First-principles data

1. AlN, Au dopant on an Al site (Au_Al), charge -1, spin 1/2, about C3v symmetry, nucleus: Au with 4 N at 2.15 to 2.20 Å, part of the defect and with the most spin: hybrid DFT (HSE06) (remark: transition-metal guests' couplings missed their lab check; the orbital term is left out, and may be large) ¹⁹⁷Au principal hyperfine coupling constant of smallest magnitude -57.6 MHz, middle-magnitude ¹⁹⁷Au hyperfine A-tensor eigenvalue -135 MHz, ¹⁹⁷Au principal hyperfine coupling constant of largest magnitude -135 MHz, ¹⁹⁷Au isotropic hyperfine constant, core-polarization contribution -59.1 MHz